First-principles data

| crystal | symmetry | case | functional | mean atomic volume [A^3/atom] |
|---|---|---|---|---|
| Nb5Te2 | I4/mmm | - | rVV10 | 21.9 |
| CuAg2NbS3Te | Cm | Cm order with 50% unlike pairs | PBEsol | 24.8 |